Calculated properties

2H-tungsten disulfide (P63/mmc, hexagonal), interstitial Mg by HSE06 → dNN(Mg–S) at q = +2 2.48 Å, dNN(Mg–S) at q = +1 2.48 Å, dNN(Mg–S) at q = 0 2.47 Å